First-principles data

[r²SCAN+rVV10] Rb3Ge2Br5Cl2 (I4/mmm): in-plane (ab) hole effective mass = 0.086 m₀
[r²SCAN+rVV10] CsYCdTe₃ (Cmcm): hole effective mass along [100] = 0.22 m₀, hole eff. mass (c direction) = 1.1 m₀, mh* along b = 2.3 m₀
[r²SCAN+rVV10] LaPrO2Br2 (P4mm): in-plane (ab) hole effective mass = 1.4 m₀, hole eff. mass (c direction) = 1.4 m₀
[r²SCAN+rVV10] AlH2Cl3 (Cmcm): mh* along b = 1.8 m₀, hole eff. mass (c direction) = 5.9 m₀, hole effective mass along [100] = 12 m₀
[r2SCAN] InCr₅Se₈ (C2/m): m*h (16° off [10−1]) = 0.65 m₀, mh* along b = 2.2 m₀, m*h (24° off [101]) = 5.3 m₀
[r2SCAN] LuBi(BO3)2 (R-3): in-plane (ab) hole effective mass = 1.8 m₀, hole eff. mass (c direction) = 3.0 m₀
[r2SCAN] Cs₂C₂O₄ (P2₁/c): hole band mass in a direction inclined at 16° to [001] = 9.5 m₀, mh* along b = 24 m₀
[r²SCAN+U+rVV10] K₃Fe₂Cl₉ (P-3m1): in-plane (ab) hole effective mass = 2.1 m₀, hole eff. mass (c direction) = 4.0 m₀
[r²SCAN+rVV10] C4H8N2O3 (P21): m*h (11° off [10−1]) = 1.3 m₀, mh* (21° from a*) = 7.7 m₀, mh* along b = 8.4 m₀
[r²SCAN+rVV10] Ba2LaPaS6 (P21/c): mh* (17° from a*) = 2.8 m₀, mh* along b = 2.9 m₀, hole band mass in a direction inclined at 17° to [001] = 5.5 m₀
[r2SCAN] BaSnO₂ (P2₁/c): mh* (4° from a*) = 0.52 m₀, hole band mass in a direction inclined at 4° to [001] = 0.90 m₀, mh* along b = 3.4 m₀
[r2SCAN] Zn3Ti2O7 (Cmc21): hole eff. mass (c direction) = 3.1 m₀, hole effective mass along [100] = 3.2 m₀, mh* along b = 7.0 m₀
[r²SCAN+rVV10] C₈H₂₂I₄N₂Pb (P2₁/c): hole eff. mass (c direction) = 0.43 m₀, mh* along b = 0.46 m₀
[r²SCAN+rVV10] BaLa₂S₄ (Pnma): hole effective mass along [100] = 1.8 m₀, mh* along b = 2.2 m₀, hole eff. mass (c direction) = 4.9 m₀
[r²SCAN+U] Ag₂NiF₄ (Pbam): hole effective mass along [100] = 2.2 m₀, hole eff. mass (c direction) = 5.4 m₀, mh* along b = 16 m₀
[r²SCAN+rVV10] TlCdSF (R-3m): in-plane (ab) hole effective mass = 4.6 m₀, hole eff. mass (c direction) = 0.54 m₀